DFT results

Crystal & Symmetry & Case & Theory & Remark & Result \\
\hline
clean C54 TiSi$_2$(001) surface & - & C atom (bonded to O and Co, and to Si and Ti of the surface) of intact adsorbed CoCp(CO)2, at a coverage of 0.64/nm² & PBEsol ΔSCF on r2SCAN+rVV10 geometries & not checked against measurements; the thin slab distorts; the surface is metastable, as it has a lower form; at best metastable, as a reacted form is lower; a bond of the surface opens & C 1s core-level shift (CLS) referenced to gaseous CpCo(CO)₂ (C bonded to O and Co) after addition of the adsorbate-free substrate's work function -3.71 eV \\
InGaZnO$_4$ quenched into the amorphous state at 3 K ps⁻¹ & - & O atom (bonded to 1 In, 1 Ga and 2 Zn; 3.23 Å from the defect) at interstitial H (charge -1; as H on metal; nearest metals Zn at 1.8 Å, In at 2.0 Å, In at 2.4 Å, Ga at 2.7 Å and Ga at 2.7 Å) & LAK on r2SCAN geometries & such values missed their lab check; a learned potential made the glass; usually not the lowest form at this charge & nuclear quadrupole coupling constant C_Q of ¹⁷O 3.35 MHz \\
Ta & Im-3m & interstitial C & RPBE & not checked against measurements & defect formation energy relative to the lowest-energy C site 0.00 eV \\
the gas-phase ion-pair formation e⁻ + GeMeBr3 → GeBr3⁻ + CH3⁺ + e⁻ & - & - & B2GP-PLYP-D3(BJ)//ωB97X-D3(BJ) & not checked against measurements & 0 K thermochemical limit for the reaction 9.13 eV \\